Calculated properties

Formula & Space group & Theory & Remark & θ_D from the mean sound velocity [K] \\
\hline
Y6Tl2SiC & Fm-3m & PET-MAD-S 1.6 (machine-learned potential) & - & 295.0 \\
GaAl3As4 & Pm & PET-MAD-S 1.6 (machine-learned potential) & - & 363.3 \\
InGa2AlSb4 & Cm & SevenNet-l3i5 (machine-learned potential) & - & 189.1 \\
Ge2HfSiN4O2 & P1 & SevenNet-l3i5 (machine-learned potential) & - & 396.5 \\
ZnSiCS & R3m & DFT-PBEsol & - & 622.4 \\
Pd4SeS7 & R3 & PET-OMAD-S (machine-learned potential) & - & 218.6 \\
Hf3MoN4 & Pmn2_1 & PET-OMat-S (machine-learned potential) & - & 539.9 \\
IrPt3Ag4 & P-6m2 & PET-OMat-S (machine-learned potential) & - & 254.1 \\
Mg4SnSi3N8 & P3m1 & DFT-PBE & - & 648.8 \\
Mg4ZnO5 & Immm & DFT (LDA) & - & 828.6 \\
Ag4GeCS6 & Cm & DFT-PBE & - & 154.6 \\
LiSbSeS & Cc & PET-OMat-S (machine-learned potential) & - & 206.2 \\
Ga2AlAs2Sb & Imm2 & SevenNet-0 (machine-learned potential) & - & 240.5 \\
In4As3P & P-43m & DFT (r2SCAN) & doubtful & 260.4 \\
Na4Br3Cl & Pm-3m & PBEsol+D3(BJ) & - & 250.5 \\
In2GaAs2Sb & Cm & DFT-PBEsol & - & 241.6 \\